DFT results

Calculations on a (010)-oriented surface of orthorhombic SnHf$_{2}$ (space group Pnma, #62) with r²SCAN+rVV10 yield a work function of 4.2 eV.

With linear response in r²SCAN, we obtain for hexagonal MgSc$_{2}$O (space group P6$_{3}$/mmc, #194) an electron-phonon mass enhancement parameter λ of 0.306.

Calculations on MAX-phase GaTa$_{2}$C with r2SCAN yield a bulk elastic modulus of 211 GPa.

With r2SCAN, we obtain for TiMo4 (space group R-3m) a volume of 16 Å³ per atom.

With r²SCANh, we obtain for monoclinic MoLuO$_{4}$ (space group P2/c, #13) (non-spin-polarized) a heat of formation of -2.8 eV atom⁻¹.

With r2SCAN, we obtain for Co2GaGe (space group Fm-3m) a volume of 12 Å³ per atom.

Calculations on CaBe2Ge2-type Ni$_{2}$PrAs$_{2}$ with r2SCAN yield a TDDFT absorption depth at 30.4 nm of 26.8 nm, a TDDFT absorption depth at 58.4 nm of 12.7 nm, a TDDFT reflectance at 30.4 nm of 0.82 % and a TDDFT reflectance at 58.4 nm of 5.2 %.

Calculations on monoclinic Cu$_{3}$CaGe$_{2}$ (space group C2/m, #12) with r2SCAN yield a heat of formation of -0.3 eV atom⁻¹.